## Li2NiTiS4 in P2/m, +1% uniaxial strain along [001]
PET-OMat-S (machine-learned potential) results
mean atomic volume: 16 Å³/atom